1T-CoTe2, 2D sheet, number of layers: 1 by rev-vdW-DF2 → density of states within about 0.2 eV of the Fermi level 0.609 states/eV per atom
HfWC, (11-20)-oriented film, thickness ≈ 8 Å by PBE → density of states within about 0.2 eV of the Fermi level 0.706 states/eV per atom
PdNiGe2 (Pmn2_1, no. 31), (100) surface, slab thickness = 5.3 Å by PBEsol → density of states within about 0.2 eV of the Fermi level 0.443 states/eV per atom
C49 ZrSi2, (001) surface, slab thickness = 9.1 Å by r²SCAN (remark: doubtful) → density of states within about 0.2 eV of the Fermi level 0.312 states/eV per atom
IrPd (R-3m, no. 166) by PBEsol → density of states within about 0.2 eV of the Fermi level 1.324 states/eV per atom, mean Fermi velocity 4.450 10⁵ m/s
2H-LaBr2, 2D sheet, 2-layer by LDA → density of states within about 0.2 eV of the Fermi level 1.432 states/eV per atom
rutile MoO2 (P4_2/mnm, no. 136) by PBEsol (remark: doubtful) → density of states within about 0.2 eV of the Fermi level 0.425 states/eV per atom, spin polarisation near the Fermi level 43.03 %
CoAgAl (P3m1, no. 156) by r²SCAN → density of states within about 0.2 eV of the Fermi level 0.352 states/eV per atom, mean Fermi velocity 5.652 10⁵ m/s, spin polarisation near the Fermi level 0.52 %, largest spin moment on one atom 1.598 μB
NiCu2 (C2/m, no. 12), (100) surface, slab thickness = 11.4 Å by PBE → density of states within about 0.2 eV of the Fermi level 0.942 states/eV per atom
ZrS, (110) film, about 8 Å thick, with Te for the outermost S by PW91 → density of states within about 0.2 eV of the Fermi level 0.845 states/eV per atom
ZrTi2SnTe8 (P2/m), sheet, 1 layer by r²SCAN → density of states within about 0.2 eV of the Fermi level 0.357 states/eV per atom
MnP-type NiSi, (100) surface, slab thickness = 5.2 Å by vdW-DF-C09 → density of states within about 0.2 eV of the Fermi level 0.709 states/eV per atom